Simulation summary

compound	symmetry	case	method	remark	result
MgHgS₂	I4̄2d, no. 122	-	DFT-PBEsol	-	bulk modulus 59 GPa
Ba2SrMn2O8	R-3m	+0.75% biaxial strain in the (0001) plane	PBEsol+DMFT	-	largest lasting moment of a d shell in the paramagnet 1.813 μB; largest instantaneous moment of a d shell 2.296 μB
PbSnSSe	R3m, no. 160	1.5 GPa	DFT-r2SCAN	-	lattice constant a 4.204 Å; lattice constant c 41.21 Å; density 6.901 g/cm³; mean distance to the nearest neighbour 2.942 Å; shortest distance from Pb to its first shell of neighbours 2.938 Å; longest distance from Pb to its first shell of neighbours 3.024 Å
RbCrSe₂	I4̄m2, no. 119	-	PBEsol+DMFT	-	largest lasting moment of a d shell in the paramagnet 3.001 μB; largest instantaneous moment of a d shell 3.353 μB
Mg₄TeSe₃	Pm3̄m, no. 221	-	r²SCAN-L	-	volume 22 Å³/atom
CsHO	Cmc2₁, no. 36	with the lattice vectors of RbHO	SOGGA11-X	-	computed smallest direct gap 7.338 eV
In4AlPAs4	Imm2	-	PET-OMat-S (machine-learned potential)	-	shear modulus (Hill average) 28.68 GPa; Young's modulus (Hill average) 73.05 GPa; Poisson's ratio (Hill average) 0.274; Vickers hardness (empirical estimate) 4.330 GPa; longitudinal speed of sound in a polycrystal 4.329 km/s; transverse speed of sound in a polycrystal 2.416 km/s
KRbAl₂O₄	I4̄, no. 82	-	r²SCAN+D3(BJ)	-	static permittivity 8
Cs2NaLuI6	Fm-3m	-	DFT-HSE06	-	computed band gap 4.5 eV
potassium trifluorostannate(II)	P2₁/m, no. 11	-	DFT-r2SCAN	-	mean electron mass 0.81 m_e
VWCN	P3m1, no. 156	ε_[112̄0] = +1.6%, uniaxial	DFT-PBEsol	doubtful: the differences between the cells may be largely numerical noise or rounding	Drude plasma energy (mean over directions) 2.143 eV; resistivity times mean free path, ρλ (mean over directions) 32.52 10⁻¹⁶ Ω m²
TaNO	I41md	-0.75% biaxial strain in the (001) plane	DFT-PBEsol	-	lowest optical phonon at the zone centre (negative if imaginary) 101.6 cm⁻¹; mean electronic relative permittivity 7.441; long-wavelength refractive index (mean over directions) 2.728